Calculated properties

crystal, space group, functional, CIE L*, color coordinate a*, color parameter b*, CIELAB chroma
Ta4Nb3Mn, P4/mmm, DFT (r2SCAN), 80, 1, 4, 4
SrCu2Ga5, Immm, DFT (r2SCAN), 87, -1, 0.00, 1
CaNiAu, Imma, DFT (r2SCAN), 81, 1, 1, 2
Tb3ReB7, Cmcm, DFT (r2SCAN), 70, -2, 4, 4